Compound	Case	Method	Remark	Quadrupole coupling C_Q of ⁷¹Ga [MHz]
amorphous InGaZnO$_{4}$ (a-InGaZnO$_{4}$)	Ga atom (bonded to 5 O; 2.60 Å from the defect) at an O vacancy holding two H (charge +2; as one H on metal and a hydroxyl; the missing O was bonded to 3 In and 1 Zn; nearest metals Zn at 1.7 Å, In at 2.2 Å, In at 2.3 Å, In at 2.5 Å and Zn at 3.0 Å)	LAK on r2SCAN geometries	such values missed their lab check; a learned potential made the glass	12.7